First-principles data

Task: estimate the r2SCAN result for Ba5Ca6 (Immm).
Answer: resistivity–mean free path product along the worst axis 91.1 ×10⁻¹⁶ Ω m² and spin polarization of the current -17 %

Q: What does HSE06 give for Na2BeSiO4 (P21/c)?
A: The calculated lowest direct bandgap is 6.66 eV and the calculated band gap in the presence of spin-orbit coupling is 6.53 eV.

Task: estimate the r2SCAN result for LaIrGe2 (Cmcm).
Answer: C11 164 GPa, C12 73.2 GPa, C13 72.4 GPa, C22 197 GPa, C23 99.4 GPa and C33 176 GPa

Task: estimate the r2SCAN result for γ-Ga.
Answer: electronic density of states at the Fermi level N(E_F) 0.29 per eV per atom

Task: estimate the r2SCAN result for Y6C2Se2S (C2/m).
Answer: reflectance (λ = 450 nm) 31 %, reflectance (λ = 550 nm) 32 %, reflectance (λ = 633 nm) 27 % and reflectance (λ = 650 nm) 27 %

Q: What does r2SCAN give for Mn11Pd21 (P4/mmm)?
A: The average Bader volume of Mn is 11.2 Å3 and the average Bader volume of Pd is 16.7 Å3.

Q: What does r²SCAN+U give for Li2Ni(PO4)F (Pnma)?
A: The minimum phosphorus–oxygen bond distance d_min is 1.53 Å, the minimum lithium–fluorine bond distance d_min is 1.85 Å, the minimum lithium–oxygen bond distance d_min is 1.97 Å and the minimum nickel–oxygen bond distance d_min is 2.01 Å.

Task: estimate the r2SCAN result for Zr2MoIr (Fm-3m).
Answer: colour parameter L* 77, a* 5, CIELAB b* (+ yellow, − blue) -5 and C* (CIELAB color) 7

Task: estimate the HSE06 result for Sn2ClF3 (P2_13).
Answer: calculated lowest direct bandgap 4.56 eV, calculated band gap in the presence of spin-orbit coupling 4.50 eV and calculated direct band gap with SOC 4.50 eV

Task: estimate the HSE06 result for C12H10MnN4O10 (C2/c).
Answer: calculated band-gap energy 2.85 eV

Task: estimate the r²SCAN+rVV10 result for US2I2 (C2/m).
Answer: total magnetic moment per atom 0.00 μB/atom

Q: What does r2SCAN give for Y2BiRuO8 (Cmmm)?
A: The effective mass of holes in the c direction is 27 mₑ and the hole effective mass along the a axis is 37 mₑ.